First-principles data

a 4-layer stack of MoSe2 in AbA CaC AcA CaC stacking, sites lettered from the bottom, anions in capitals / r²SCAN+rVV10 (remark: not checked against measurements) / V_2 − V_1 (mean electrostatic potential at each layer's atoms, layers numbered from the bottom): 54.2 mV / net electron transfer from layer 1 to the overlying layer 2: -1.56 ×10¹² cm⁻² / V_3 − V_2 (mean electrostatic potential at each layer's atoms, layers numbered from the bottom): 0.5 mV / net electron transfer from layer 2 to the overlying layer 3: 0.01 ×10¹² cm⁻² / V_4 − V_3 (mean electrostatic potential at each layer's atoms, layers numbered from the bottom): -7.4 mV / net electron transfer from layer 3 to the overlying layer 4: 0.09 ×10¹² cm⁻²
diamond-cubic germanium, interstitial oxygen adjacent to interstitial oxygen, at the measured lattice, charge 0, atom: O with 2 Ge at 1.79 to 1.81 Å, part of the defect / HSE06 ΔSCF on r²SCAN geometries (remark: such values missed their lab check; one k-point can split like atoms by about 0.3 eV) / O 1s XPS chemical shift vs. interstitial O (q = 0): 0.25 eV
B substituting for one Al atom at a depth of 2.1 Å in Al/Ru-terminated RuAl(110) / r²SCAN+rVV10 on rescaled rev-vdW-DF2 geometries (remark: the same calculation in rev-vdW-DF2 missed its lab check on pure metals; the slab may have a lower magnetic state) / substitutional impurity formation energy (μ_B set by gaseous BH3 minus 3/2 H2, μ_Al by bulk solid Al): 1.01 eV / energy of the impurity at this site relative to the same kind of site 4.2 Å deep (negative means more stable here): -0.15 eV
clean TiN(100) surface, inhibitor layer of hexafluoroacetylacetone (enol) (bound by Hhfac → C5HO2F6* + ½ H2), surface cell area 1.78 nm², 0.6 molecules nm⁻² / r²SCAN+rVV10 / fractional coverage based on van der Waals radii: 0.26 / diameter of the largest pinhole in the layer: 9.9 Å / mean z_top of the molecules above the surface: 4.1 Å
gaseous RhMe(CO), name: carbonyl(methyl)rhodium / ωB97M-V//ωB97X-D3(BJ) / ground state multiplicity M: 1
amorphous oxide with a metal composition of In:Ga:Zn = 5:1:3, O atom (bonded to 3 In and 1 Zn at 2.07 to 2.23 Å), defect-free, melt-quenched sample 3 / LAK on r²SCAN geometries (remark: such values missed their lab check; a learned potential made the glass) / ¹⁷O C_Q: 1.99 MHz
Hf(CH2)(CH3) adsorbate on the Hf/N-terminated HfN(100) facet / rev-vdW-DF2 / minimum adsorbate–surface Hf–N distance: 2.08 Å / shortest Hf(adsorbate)–Hf(surface) bond length: 3.08 Å / minimum adsorbate–surface C–Hf distance: 2.31 Å / longest Hf-C bond length in the adsorbate: 2.32 Å / longest C-H bond length in the adsorbate: 1.13 Å / longest Hf-H bond length in the adsorbate: 2.28 Å
single Mo atom adsorbed on the Ir(111) surface at a biaxial tensile strain of 3% / PBEsol (remark: not checked against measurements) / lowest-barrier direction's hop activation energy: 0.643 eV